First-principles data

Calculations on P substituting for Ga (PGa) in hexagonal gallium(III) nitride (charge state +2) with r²SCAN yield a smallest eigenvalue of the on-site force-constant matrix of P of 35.8 eV/Å², a P self-force constant in the principal direction of intermediate stiffness of 36.7 eV/Å² and an on-site force constant of P along the stiffest direction of 36.7 eV/Å².